DFT results

Crystal & Symmetry & Functional & Result \\
\hline
orthorhombic Cu4Te5Se & Pmmn & r2SCAN & mass per unit volume 6.72 g/cm³; energy above the convex hull of competing phases 84 meV/atom; crystal binding energy relative to isolated atoms 2.96 eV per atom; total density of states (TDOS) at EF 0.58 per eV per atom \\
rhombohedral Sn4Ti6Hf & R-3m & r2SCAN & bulk modulus B0 110 GPa \\
CaAl2O4 & P21/m & r²SCANh & net spin moment 0.00 Bohr magnetons per atom \\
monoclinic AgSbCl4 & P2/c & HSE06 & theoretical min. direct gap 3.84 eV \\